Task: estimate the r2SCAN shifted to the HSE06 gap result for BaTaO2N (barium tantalum oxynitride) [P4mm].
Answer: onset of direct absorption at 1 per μm 3.74 eV, theoretical onset above band gap 1.14 eV, onset of direct absorption at 10 per μm 4.76 eV, direct absorption at 589 nm 0.00 per μm and efficiency of an ideal solar cell 0.5 μm thick by direct absorption 0.7 %

Q: What does r2SCAN+rVV10 shifted to the HSE06 gap give for Ag2H12N4O4S [P-42_1c]?
A: The onset of direct absorption at 1 per μm is 5.35 eV, the theoretical onset above band gap is 1.11 eV, the onset of direct absorption at 10 per μm is 5.40 eV, the direct absorption at 589 nm is 0.00 per μm and the efficiency of an ideal solar cell 0.5 μm thick by direct absorption is 0.0 %.

Q: What does r2SCAN shifted to the HSE06 gap give for Na2NpO4Sr [P2/m]?
A: The onset of direct absorption at 1 per μm is 3.56 eV, the theoretical onset above band gap is 0.54 eV, the onset of direct absorption at 10 per μm is 3.64 eV, the direct absorption at 589 nm is 0.00 per μm and the efficiency of an ideal solar cell 0.5 μm thick by direct absorption is 1.0 %.

Task: estimate the r2SCAN shifted to the HSE06 gap result for CsCuInP6O18 [P-1].
Answer: onset of direct absorption at 1 per μm 5.46 eV, theoretical onset above band gap 0.96 eV, onset of direct absorption at 10 per μm 9.82 eV, direct absorption at 589 nm 0.00 per μm and efficiency of an ideal solar cell 0.5 μm thick by direct absorption 0.0 %